Computed values

We ran r²SCAN+rVV10 on F2 on W(110) precovered with 0.5 ML O in threefold hollow sites, (2×1) cell (coverage 0.88 per nm², reacted: split into 2 × F (on W), 1 F-F bond opened) and found that its adsorbate Bader charge (all original atoms) is -1.44 e and its Δφ upon adsorption is 0.20 eV.